First-principles data

At the r2SCAN+rVV10 level, a Ga atom (bonded to 3 Cl, and to O of the surface) of intact adsorbed GaCl3 on Si(100)-(2×1), with one OH and one H on each dimer, and every OH on the same side of the row (coverage 0.85 per nm²) (remark: the surface is metastable, as it has a lower form) shows a smallest bond length d(Ga–Cl) of 2.13 Å, a maximum Ga–Cl bond length of 2.17 Å, a length of the Ga-O bond to the substrate of 1.95 Å and a height z (z = 0 at the top heavy atom of the adsorbate-free surface) of 1.5 Å.